[r²SCAN] Sr2B5O9(OH)·H2O (space group P1) (remark: signs depend on the cell's orientation): frequency-doubling coefficient d31 = 0.38 pm/V, frequency-doubling coefficient d23 = -0.33 pm/V, frequency-doubling coefficient d11 = -0.12 pm/V, frequency-doubling coefficient d14 = 0.02 pm/V
[r²SCAN] ordered ZnTe0.25Se0.75 (space group P-43m, cubic) (remark: signs depend on the cell's orientation): frequency-doubling coefficient d14 = -27.4 pm/V
[r²SCAN] Mg3TeSe2 (space group Cc, monoclinic) (remark: signs depend on the cell's orientation): frequency-doubling coefficient d33 = -6.11 pm/V, frequency-doubling coefficient d11 = 4.14 pm/V, frequency-doubling coefficient d12 = -4.12 pm/V, frequency-doubling coefficient d32 = 2.96 pm/V, frequency-doubling coefficient d31 = 2.90 pm/V, frequency-doubling coefficient d13 = -0.02 pm/V
[r²SCAN] strontium gallate (space group Ama2, orthorhombic) (remark: signs depend on the cell's orientation): frequency-doubling coefficient d33 = 1.47 pm/V, frequency-doubling coefficient d32 = -1.10 pm/V, frequency-doubling coefficient d31 = -0.55 pm/V
[r²SCAN] lithium pyrosilicate (space group P-421m, tetragonal) (remark: signs depend on the cell's orientation): frequency-doubling coefficient d14 = -0.10 pm/V
[r²SCAN] AGGS (space group I-4, tetragonal) (remark: signs depend on the cell's orientation): frequency-doubling coefficient d14 = -19.5 pm/V, frequency-doubling coefficient d31 = 8.30 pm/V
[r²SCAN] NaBa4CuO10C2 (space group I-42m, tetragonal) (remark: signs depend on the cell's orientation): frequency-doubling coefficient d14 = 2.35 pm/V
[r²SCAN] Ta6Sr3Si4O26 (space group P-62m, hexagonal) (remark: signs depend on the cell's orientation): frequency-doubling coefficient d11 = 0.59 pm/V